Crystal; Case; Method; Remark; Result
thermal ALD of Mo on Mo(110) from MoOCl3, then HCHO; doses: 10 Pa for 2 s then 100 Pa for 10 s, with 5 s purges; a mean-field microkinetic model on rev-vdW-DF2 (worse than guessing on published processes); "this model missed its lab check; saturation is unsure, as dense layers rebuild the surface; no growth of Mo, with solid C favoured; that may be false, as this functional puts deposition too far uphill"; "net per-cycle Mo growth at 100 °C 0.00 atoms/nm²; net per-cycle Mo growth at 200 °C 0.00 atoms/nm²; net per-cycle Mo growth at 300 °C 0.00 atoms/nm²; net per-cycle Mo growth at 400 °C 0.00 atoms/nm²"
thermal MoSi2 ALD on Si-terminated hexagonal MoSi2(10-11) using a MoF5/SiH4 pulse sequence; doses: 10 Pa for 2 s then 100 Pa for 10 s, with 5 s purges; a mean-field microkinetic model on optB88-vdW//rev-vdW-DF2 (worse than guessing on published processes); "this model missed its lab check; some by-products' volatility is assumed; saturation is unsure, as dense layers rebuild the surface; self-limited growth; the amount may depend on the film's assumed reach"; "net per-cycle Mo growth at 200 °C 11 atoms/nm²; net per-cycle Si growth at 200 °C 21 atoms/nm²; net per-cycle Mo growth at 300 °C 14 atoms/nm²; net per-cycle Si growth at 300 °C 28 atoms/nm²; net per-cycle Mo growth at 400 °C 18 atoms/nm²; net per-cycle Si growth at 400 °C 36 atoms/nm²"
thermal atomic layer deposition of Mo3Si from MoBr4 followed by SiH3CH3 on the Si-terminated Mo3Si(110) surface; doses: 10 Pa for 2 s then 100 Pa for 10 s, with 5 s purges; a mean-field microkinetic model on optB88-vdW//rev-vdW-DF2 (worse than guessing on published processes); "this model missed its lab check; growth from the precursor alone may be false; saturation is unsure, as dense layers rebuild the surface; self-limited growth, off the film's composition, with solid C favoured"; "net per-cycle Mo growth at 100 °C 2.1 atoms/nm²; net per-cycle Si growth at 100 °C 0.0098 atoms/nm²"